{"compound": "ordered Mg₀.₂₅Zn₀.₇₅Se", "space_group": "P4̄3m, #215", "system": "bismuth on the magnesium site, alloy with ordered site occupancies", "method": "HSE06", "distance from the Bi atom to its nearest neighbour, Se (charge +1) [Å]": 2.77, "displacement of the Bi atom from the lattice site (charge +1) [Å]": 0.00, "distance from the Bi atom to its nearest neighbour, Se (charge 0) [Å]": 2.77, "displacement of the Bi atom from the lattice site (charge 0) [Å]": 0.68}